First-principles data

AsNS2F6 (space group C2/m), under an applied pressure of 1 GPa by r²SCAN+D3(BJ) (remark: without LO-TO splitting) -> highest phonon wavenumber at q = 0 (without LO–TO splitting) 1558 cm⁻¹
Mo6GeSi2 (space group P-62m) by HSEsol -> DOS within ~0.2 eV of EF 0.378 states/eV per atom
Nb2PtNi (space group P4/mmm) by rSCAN -> enthalpy of formation -0.4 eV per atom
La2ScZrP4 (space group P2/m) by rev-vdW-DF2 -> DOS within ~0.2 eV of EF 0.261 states/eV per atom